Computed values

- Ni$_{2}$Si (I4/mmm): PET-OMat-S (machine-learned potential) (remark: doubtful) Hill-averaged shear modulus G$_{H}$ 48.51 GPa, Young's modulus E in the Hill approximation 133.8 GPa, C$_{11}$ 259.3 GPa, C$_{12}$ 125.0 GPa, C$_{13}$ 165.8 GPa, C$_{33}$ 221.3 GPa [experiment: Ni2Si (Pnma): Young's modulus 160.88 GPa]
- La$_{2}$Fe$_{2}$Al$_{2}$C (C2/m), (010) slab, 4.2 Å film: BEEF-vdW computed band gap E$_{g}$ 0.00 eV
- BaNiGa$_{3}$ (I4mm), (100) slab, 8.8 Å film: r2SCAN+rVV10 (remark: doubtful) electronic density of states near the Fermi level (within about 0.2 eV) 0.578 states/eV per atom
- Sr$_{2}$Rh$_{4}$ZnSn$_{3}$ (P-4m2): HSE06 electronic density of states near the Fermi level (within about 0.4 eV) 0.363 states/eV per atom, Hill-averaged shear modulus G$_{H}$ 31.63 GPa, Young's modulus E in the Hill approximation 85.87 GPa, C$_{11}$ 143.6 GPa, C$_{12}$ 61.84 GPa, C$_{13}$ 90.03 GPa